Calculated properties

At the HSE06 level, Zn₅RhY₆(010) surface [Cmmm] (d_slab = 14.8 Å) (remark: doubtful: it includes the strain energy of another functional's geometry) shows a surface formation energy of 1.18 J/m^2.
According to MACE-MPA-0 (machine-learned potential), Pb_Cr in CrN [I4/mmm] (substituted fraction x = 1/16) has a substitution energy of 4.58 eV.
According to r²SCAN, the (11-20) surface of Pd2In3 [P-3m1] (9.1 Å film) has a mean nearest-neighbor separation of 2.733 angstrom, a vertical distance between the film's topmost and bottommost nuclei of 7.155 angstrom and a minimum distance between any two atoms of 2.697 angstrom.
According to HSE06, the (010) surface of ScInN2 [Pmc21] (6.1 Å film) has a mean nearest-neighbor separation of 2.042 angstrom, a vertical distance between the film's topmost and bottommost nuclei of 3.914 angstrom and a minimum distance between any two atoms of 2.025 angstrom.
According to r²SCAN, Ge_N (6-fold site) in HfZnN₂ [P3m1] (substituted fraction x = 1/18) has a calculated maximum bandgap in the neighbourhood of the Fermi energy of 0.901 eV.
At the PBEsol level, BiCs₄SbO₅ [Cm] (remark: doubtful: two programs disagree under PBEsol) shows an electron effective mass of 1.26 m_e.
According to MACE-MPA-0 (machine-learned potential), Nb₆ON₅ [I4/mmm] has an atomic volume of 13.1 Å³/atom.
At the r²SCAN level, Pt₂Co₂LaSi [Cmmm] (remark: doubtful: it includes the strain energy of another functional's geometry) shows an energy of mixing ΔE_mix (reference states: LaPt₄Si and LaCo₄Si, both in space group Cmmm) of -122.1 meV atom⁻¹.
At the r²SCAN level, B₃PAsSb [Cm] shows a minimum distance between any two atoms of 1.954 angstrom.
According to PBEsol, Ca_Sn in SnCu₃ [P6₃/mmc] (substituted fraction x = 1/6) (remark: doubtful) has a substitution energy of 0.40 eV.
According to HSEsol, LuCsTe₂ [P6₃/mmc] has a calculated maximum bandgap in the neighbourhood of the Fermi energy of 1.899 eV and a calculated highest occupied to lowest unoccupied eigenvalue gap of 1.899 eV.
At the r2SCAN+D4 level, KIO₂F₂(100) surface [Pca2₁] (d_slab = 12.4 Å) shows a surface formation energy of 0.32 J/m^2.
At the r²SCAN level, Pb₄Ag₃ZnBa₄ [Imm2] shows a DOS near E_F (about ±0.4 eV) of 0.788 states/eV per atom.
According to HSE06, AlHf₂N MAX phase(112̄0) surface (d_slab = 7.9 Å) has a calculated band gap of 0.00 eV.
At the PBEsol level, the (001) surface of ullmannite-type IrSbSe [P213] (9.3 Å film) shows a conduction band minimum below the vacuum level of 4.76 eV.
According to r²SCAN, the (11-20) surface of BaPd2Ge [R-3m] (13.1 Å film) has a calculated band gap of 0.00 eV.
According to optB88-vdW, neutral V_Se (site 1 of 2) in NbHf₂Se₂Te₄ [P3m1] (36 atoms per supercell, pure elements as reference) (remark: doubtful: it includes the strain energy of another functional's geometry) has a formation enthalpy of 4.16 eV.
According to MS1, neutral Si_C in SnSi₁₀C [Pm] (72 atoms per supercell, pure elements as reference) (remark: doubtful: it includes the strain energy of another functional's geometry) has a formation enthalpy of -1.73 eV.
According to HSE06, W substituting for Si in In2Si2O7 [C2/m] (1 in 6) (remark: doubtful: it includes the strain energy of another functional's geometry) has a substitution energy of 5.53 eV.
According to N12-SX, SrCu3 [R-3m] has a calculated band gap of 0.00 eV.
According to r²SCAN, BiScS₃(100) surface [P2₁/m] (d_slab = 6.1 Å) has a surface formation energy of 0.38 J/m^2.
According to LDA, MoZr₂B₆ [P6/mmm] has a DOS near E_F (about ±0.2 eV) of 0.417 states/eV per atom.
At the PBEsol level, Ag₂Pt₃(110) surface [I4/mmm] (d_slab = 7.8 Å) shows an E_vac − E_F of 5.14 eV.
According to r²SCAN, WNbTa₂C₂(112̄0) surface [P3m1] (d_slab = 4.6 Å) has a surface formation energy of 3.48 J/m^2.
According to r²SCAN, the (001) surface of LuPO4 [I41/a] (11.0 Å film) has an ionization potential (IP) of 7.61 eV.
At the PBEsol level, Ag₃Ni₆NbTi₅ [Cm] (close dopant pair) shows a DOS near E_F (about ±0.4 eV) of 0.868 states/eV per atom and a defect pairing energy (negative when pairing is favourable) of 0.025 eV.
According to HSE06, the (11-20) surface of Ge3Si2C [P3m1] (3.7 Å film) has a conduction band minimum below the vacuum level of 4.14 eV.
At the r²SCAN level, neutral V_W in D019 Ir₃W (calculated in a cell of 24 atoms) shows a DOS near E_F (about ±0.4 eV) of 0.513 states/eV per atom.
According to v2-sregTM, a film, in (101̄0) orientation, of La₂Mg₆Ge₃ (approximately 7 Å thick, indexed in the ordered unit cell, with Sn on the outermost Ge sites) has an E_vac − E_F of 3.87 eV.
At the rev-vdW-DF2 level, TaSn₂VTe₇Se [Pm] shows an enthalpy of formation of -0.24 eV atom⁻¹.
According to HSE06+D3(BJ), a film, in (112̄0) orientation, of ordered Mg₀.₅Hg₀.₅I (thickness t ≈ 8 Å (ordered-cell indices)) has a calculated lowest direct bandgap of 2.481 eV.
According to AM05, neutral Ni_Ir in Ni₄IrNb [F4̄3m] (calculated in a cell of 24 atoms) has a DOS near E_F (about ±0.4 eV) of 1.120 states/eV per atom.